{"formula": "Zn-doped InSb (F-43m, 4.5×10²⁰ cm⁻³, 3.12% of In sites substituted)", "case": "periodically repeated neutral impurity, at the pure host's r2SCAN+rVV10 lattice constants, SOC not included", "xc": "r2SCAN", "remark": "not checked against measurements", "rms hole–defect scattering matrix element of the dopant multiplied by supercell volume Ω, for q = 0.48 Å⁻¹ at 0.25 eV from the valence band maximum [eV Å³]": 30}
{"formula": "combined attack of HF and H₃O⁺ on a Sc(OH)F(H₂O)-NHSc(OH)₂(H₂O) cluster representing ScN with Sc–N bond rupture in aqueous medium", "case": "3 extra explicit H2O, [preassociated etchant] = 1 M, via initial coordination of the entering group to the metal", "xc": "ωB97M-V/SMD//B3LYP-D4", "remark": "this method missed its lab check; includes the metal's uptake of water; the metal may hold too few waters; forms with a further bridge, which can be much lower, were left out", "electronic complexation energy (reactant complex minus separated reactants) [kJ/mol]": -260.2, "electronic energy ΔE of the first TS (formation of the scandium-fluorine bond) with the isolated reactants as zero [kJ/mol]": -239.4, "electronic energy, with respect to the isolated reactants, of the intermediate with the bond unbroken and a new group other than H2O bound to the metal centre [kJ/mol]": -294.9, "relative electronic energy of transition state 2 (Sc-N scission and H transfer, separated reactants as zero) [kJ/mol]": -231.8, "relative electronic energy of the product complex (separated reactants set to zero) [kJ/mol]": -358.5}
{"formula": "second intermediate in the aqueous cleavage of the Si-C bond of Si(OH)F2-CH2SiH3 (a cluster model of SiC or SiCO) by two HF", "case": "3 further explicit waters, etchant at 1 mol/L, its parts already together, associative path; at this point: adduct", "xc": "ωB97M-V/SMD//B3LYP-D4", "Wiberg bond order between the central Si and the leaving C": 0.71, "IAO charge on the central Si atom [e]": 1.89, "IAO charge on the leaving C [e]": -1.12}
{"formula": "a-In–Ga–Zn–O with cation ratio In:Ga:Zn = 3:1:1", "case": "In atom (bonded to 4 O at 2.06 to 2.11 Å), sample 8, generated by quenching, no defect introduced", "xc": "r2SCAN", "remark": "such values missed their lab check, which had only other elements; a learned potential made the glass", "¹¹⁵In nuclear quadrupole coupling constant (C_Q) [MHz]": -109, "quadrupolar asymmetry parameter ηQ": 0.75}
{"formula": "O(2×1)/Mo(110) with threefold-hollow adsorption at θ_O = 0.5", "case": "surface Mo atom (bonded to 2 O and 10 Mo, and to Cl of the adsorbate; 1.1 Å below the adsorbate-free surface's top heavy atom; one of 2 alike) beside reacted WCl5 (split into Cl4W (on Mo and O) and Cl (on Mo)), surface coverage 0.89 nm⁻²", "xc": "r2SCAN on r2SCAN+rVV10 geometries", "remark": "other products may be lower", "ground-state QTAIM charge of Mo [e]": 0.69, "atoms-in-molecules (AIM) charge on Mo with the core vacancy present and its charge counted [e]": 0.22, "range of initial-state Mo 3d5/2 core-level shifts among like atoms (max − min) [eV]": 0.13}
{"formula": "La substituting for Hf in amorphous Hf₄₁Si₁₁N₄₈", "case": "site average", "xc": "r2SCAN", "remark": "a learned potential made the glass", "Bader charge on the La atom [e]": 1.67, "Bader volume of La [Å³]": 18.8, "μ(La) [μB]": 0, "shortest La–X distance (X = any atom) [angstrom]": 2.37}
{"formula": "Ge-doped AlAs (F-43m, 3.4×10²⁰ cm⁻³, 1.56% of Al sites substituted)", "case": "neutral dopants on a regular lattice, r2SCAN cell of the dopant-free crystal, SOC off", "xc": "TASK on r2SCAN geometries", "remark": "not checked against measurements", "conduction band velocity normalized to the undoped band's at the level one electron per dopant would reach (corrected for the dopant array's band folding)": 0.99, "spectral weight of the unfolded conduction band at the hypothetical EF for n = N_dopant [%]": 95, "projection of the conduction band onto Ge atoms at the Fermi energy for one electron per dopant atom [%]": 4.3, "CB weight on replaced host atom (undoped, at EF for n = N_dopant) [%]": 0.9}
{"formula": "diffusion of the interstitial C along the coincidence interface of Al-terminated θ-CuAl2(001) with O-terminated α-quartz SiO2(0001)", "case": "surface cell ratio 3:5, misorientation 15°, ε1 = 3.5% and ε2 = -0.4% in SiO₂", "xc": "r2SCAN", "remark": "this method missed its lab check; an idealized interface; some host atoms leave their sites in the lowest form", "energy change on moving the defect from bulk CuAl₂ to the boundary (negative if energetically favourable) [eV]": -1.11}
{"formula": "amorphous In-Ga-O with In:Ga = 1:5", "case": "O atom (of a hydroxyl; neighbours Ga at 1.90 Å (which has 4 O), In at 2.27 Å (6 O), In at 2.35 Å (6 O); H at 0.972 Å; 0.97 Å from the defect) at interstitial H (charge +1; as a hydroxyl; nearest metals Ga at 2.3 Å, In at 2.6 Å, Ga at 2.7 Å, In at 2.9 Å and In at 2.9 Å)", "xc": "HSE06 on r2SCAN geometries", "remark": "such values missed their lab check; a learned potential made the glass", "¹⁷O quadrupolar coupling constant C_Q [MHz]": -6.54, "quadrupolar asymmetry parameter ηQ": 0.88}
{"formula": "adlayer of dmap on Al/Cu-terminated η2-CuAl(001) (axes b < c < a)", "case": "1.23 nm² cell, dmap: 1-dimethylamino-2-propoxide", "xc": "optB88-vdW//rev-vdW-DF2", "remark": "not checked against measurements; may be far too high, as forms that rebuild the surface were set aside", "adsorbate formation energy, averaged over the adlayer at 4.1/nm², with respect to CH₄(g), H₂O(g), NH₃(g) and H₂(g) [eV]": 2.86}
{"formula": "gaseous W(CO)5(thf)", "case": "name: pentacarbonyl(tetrahydrofuran)tungsten", "xc": "ωB97X-D3(BJ)", "net atomic charge of tungsten in the Hirshfeld scheme [e]": 0.04, "least positive net Hirshfeld charge on one coordinated CO [e]": -0.13, "highest q_Hirshfeld among the carbonyl ligands [e]": -0.04, "q_Hirshfeld(thf) [e]": 0.25}
{"formula": "reaction TiBr4* + Al* → TiBr3* + AlBr* on Al-terminated γ-TiAl(110) precovered with 17.5 Al per nm²", "case": "periodic surface cell of 1.37 square nanometres", "xc": "rev-vdW-DF2", "remark": "this method missed its lab check on clean surfaces' barriers", "barrier height from the separately adsorbed reactants [eV]": 0.40, "ΔEa,app (covered − clean), with gas-phase reference states [eV]": 0.88}